Calculated properties

We ran HSE06 on r2SCAN geometries on an O atom (bonded to 1 Ga and 3 Zn at 1.85 to 2.12 Å) in non-crystalline InGaZnO4 formed by cooling at 3 kelvin per picosecond (defect-free, quenched sample 7) (remark: such values missed their lab check; a learned potential made the glass) and found that its ¹⁷O QCC (C_Q) is 1.54 MHz.
We ran r²SCAN on an O atom (bonded to 1 In and 2 Ga at 1.86 to 2.24 Å) in amorphous In-Ga-Zn-O (In:Ga:Zn = 1:3:2) (defect-free, quenched sample 7) (remark: such values missed their lab check; a learned potential made the glass) and found that its ¹⁷O QCC (C_Q) is 6.20 MHz and its quadrupole asymmetry parameter η is 0.30.
We ran HSE06 on r2SCAN geometries on an O atom (bonded to 3 In and 1 Ga; 2.94 Å from the defect) at interstitial H (charge -1; as H on metal; nearest metals Ga at 1.6 Å, In at 1.9 Å, Ga at 2.7 Å, Zn at 3.1 Å and Ga at 3.2 Å) in amorphous In-Ga-Zn-O (In:Ga:Zn = 2:2:1) (remark: such values missed their lab check; a learned potential made the glass; usually not the lowest form at this charge; the sign means little, as η is near 1) and found that its ¹⁷O QCC (C_Q) is 3.13 MHz.